Calculated properties

Compound, Case, Method, Remark, Result
clean (0001) surface of ruthenium, "reaction Rh(acac)3 → Rh(acac)2* + acac* (Rh(acac)3 = tris(acetylacetonato)rhodium), 1.57 nm² periodic slab model", optB88-vdW//r2SCAN+rVV10, not checked against measurements, reaction energy (from the separated reactants to the adsorbed products) -3.61 eV
a-Al₂O₃ with 7.2 F/nm², "reaction Hf(OtBu)4 → Hf(OtBu)3* + OtBu* (Hf(OtBu)4 = tetrakis(tert-butoxo)hafnium), cell footprint 2.22 nm², gas pressure set to 10 Pa", transition-state theory on rev-vdW-DF2//r2SCAN+rVV10, this method missed its lab check on sticking probabilities; a higher saddle may lie on the way; an unconfirmed saddle; one patch of a glass that a learned potential made; the slab has a lower form; with estimated vibrations, log10 of the reverse rate constant in s⁻¹ (250 °C) -1.3; log10 of the reaction probability per collision (250 °C) 0.0
a-HfO₂ with 6.7 F/nm², "reaction MoO2Cl2 → MoO2Cl* + Cl* at a full inhibitor layer of (dimethylamino)trimethylsilane (bound by SiMe3(NMe2) + F* → C2H6N* + SiC3H9F; 2.5 per nm²), cell footprint 1.19 nm², gas pressure set to 10 Pa", transition-state theory on HSE06-D3(BJ)//r2SCAN+rVV10, "not checked against measurements; from a constrained structure, not a true saddle; one patch of a glass that a learned potential made; the product can fall back, so it assumes a further step that takes 1 s; the slab has a lower form; with estimated vibrations", "log10 of the net rate per site in s⁻¹, ignoring competing reactions (250 °C) -1.1; log10 of the net rate per site in s⁻¹, ignoring competing reactions (400 °C) -3.7; log10 of the net rate per site in s⁻¹, ignoring competing reactions (550 °C) -5.4"
clean TiN(100) surface, "(cyclopentadienyl)indium adsorbed on a full inhibitor layer of butanethiol (bound by BuSH → C4H9S* + ½ H2; 5.6 per nm²), less one molecule per cell,, cell footprint 1.78 nm², gas pressure set to 10 Pa", transition-state theory on optB88-vdW//r2SCAN+rVV10, not checked against measurements; its electronic state is in doubt; the reference layer relaxed to a lower form; with estimated vibrations, "log10 of the equilibrium fractional coverage by the intact molecule, ignoring reactions (250 °C) -8.1"
bare Cu(111), "bis(ethylcyclopentadienyl)ruthenium adsorbed on a full inhibitor layer of butylphosphonic acid (bound by BuPO3H2 → PC4H10O3* + ½ H2; 5.4 per nm²), less one molecule per cell,, 1.48 nm² cell, gas at 10 Pa", transition-state theory on r2SCAN+rVV10, not checked against measurements; the reference layer relaxed to a lower form; with estimated vibrations, "log10 of the equilibrium fractional coverage by the intact molecule, ignoring reactions (250 °C) -9.6"
amorphous SiO₂ surface bearing 4.1 OH groups per nm², "triisobutylaluminium adsorbed on a full inhibitor layer of (dimethylamino)trimethylsilane (bound by SiMe3(NMe2) + H* → SiC3H9* + C2H7N; 2.8 per nm²), less one molecule per cell,, 1.45 nm² periodic slab model", transition-state theory on optB88-vdW//r2SCAN+rVV10, not checked against measurements; one patch of a glass that a learned potential made; the slab has a lower form; with estimated vibrations, Arrhenius activation energy of molecular desorption (250 °C) 1.30 eV; log10 of the rate constant of molecular desorption in s⁻¹ (150 °C) 5.4; log10 of the rate constant of molecular desorption in s⁻¹ (250 °C) 8.3; log10 of the rate constant of molecular desorption in s⁻¹ (350 °C) 10.3
(2×1) oxygen-covered W(110) surface (½ ML in threefold sites), "HfCl4 adsorbed on a full inhibitor layer of butanethiol (bound by BuSH → C4H9S* + ½ H2; 5.3 per nm²), 1.70 nm² periodic slab model", optB88-vdW//r2SCAN+rVV10, not checked against measurements, molecular adsorption energy (negative if bound) -0.51 eV
"bare TaN(100) (cubic, distorted)", "reaction [C5H4N]* + MoCl5 → Cl* + [C5H4N]MoCl4* at a full inhibitor layer of pyridine (bound by pyridine → C5H4N* + ½ H2; 5.2 per nm²), cell footprint 1.54 nm², gas pressure set to 10 Pa", transition-state theory on rev-vdW-DF2//r2SCAN+rVV10, "not checked against measurements; a structure isn't fully relaxed; each molecule is taken to wait as the bound ion; from a constrained structure, not a true saddle; the adsorbed precursor is ionized, so this holds only at about one per cell; the final products' energy is unknown; the ideal slab's distortion is peculiar to this cell; the reference layer relaxed to a lower form; with estimated vibrations", "log10 of the net rate per site in s⁻¹, ignoring competing reactions (250 °C) -41.3; log10 of the net rate per site in s⁻¹, ignoring competing reactions (400 °C) -29.8; log10 of the net rate per site in s⁻¹, ignoring competing reactions (550 °C) -23.6"
clean TiC(100) surface, "reaction [C4H9S]* + Ru(EtCp)2 → EtCp* + [C4H9S]Ru(EtCp) (Ru(EtCp)2 = bis(ethylcyclopentadienyl)ruthenium) at a full inhibitor layer of butanethiol (bound by BuSH → C4H9S* + H*; 2.5 per nm²), cell footprint 1.21 nm², gas pressure set to 10 Pa", transition-state theory on r2SCAN+rVV10, "not checked against measurements; from a constrained structure, not a true saddle; with estimated vibrations", Arrhenius activation energy of the reaction from the adsorbed state (250 °C) 3.36 eV; log10 of the prefactor of the reaction from the adsorbed state in s⁻¹ (250 °C) 13.1; log10 of the rate constant of the reaction from the adsorbed state in s⁻¹ (250 °C) -19.3; log10 of the reaction probability per collision (250 °C) -28.7
clean (110) surface of molybdenum, "reaction Ru(cymene)(chd) → Ru(cymene)* + chd* (Ru(cymene)(chd) = (1,3-cyclohexadiene)(p-cymene)ruthenium), 1.12 nm² periodic slab model", r2SCAN+rVV10, not checked against measurements, "reaction energy (from the separated reactants to the adsorbed products, with the surface annealed) -4.62 eV"
"Cu2O(100) with 5.6 bridging OH per nm² (a model of copper's native oxide), carrying the product of O-H* + Mo(NMe2)4 → O-Mo(NMe2)3* + HNMe2", "reaction Mo(NMe2)3* + H2 → MoH(NMe2)2* + HNMe2, cell footprint 1.43 nm², gas pressure set to 10 Pa", transition-state theory on rev-vdW-DF2//r2SCAN+rVV10, not checked against measurements; a structure isn't fully relaxed, Arrhenius activation energy of desorption of the gaseous product (250 °C) 0.69 eV; log10 of the rate constant of desorption of the gaseous product in s⁻¹ (250 °C) 11.2
amorphous Si3N4 with 4.3 NH2 and 4.3 NH per nm², "reaction [C8H17O3P]H* + Hf(NMe2)4 → [C8H17O3P]Hf(NMe2)3* + HNMe2 (Hf(NMe2)4 = tetrakis(dimethylamido)hafnium) at a full inhibitor layer of octylphosphonic acid (bound by OctPO3H2 + NH2* → PC8H18O3* + NH3; 4.3 per nm²), 1.16 nm² cell, gas at 10 Pa", transition-state theory on rev-vdW-DF2//r2SCAN+rVV10, "not checked against measurements; from a constrained structure, not a true saddle; its edge-sharing tetrahedra may be unusually reactive; one patch of a glass that a learned potential made; the final products' energy is unknown; the slab has a lower form; with estimated vibrations", "log10 of the net rate per site in s⁻¹, ignoring competing reactions (150 °C) -54.9; log10 of the net rate per site in s⁻¹, ignoring competing reactions (250 °C) -45.7; log10 of the net rate per site in s⁻¹, ignoring competing reactions (350 °C) -39.4"
"Si(100)-(2×1), with one OH and one H on each dimer, and every OH on the same side of the row", "reaction O-H* + Hf(NEtMe)4 → O-Hf(NEtMe)3* + HNEtMe (Hf(NEtMe)4 = tetrakis(ethylmethylamido)hafnium), 1.18 nm² cell", r2SCAN+rVV10, not checked against measurements, reaction energy (from the separated reactants to the adsorbed products) -2.57 eV; reaction energy (from the separated reactants to the separated products) -1.66 eV; desorption energy of the gaseous product 0.91 eV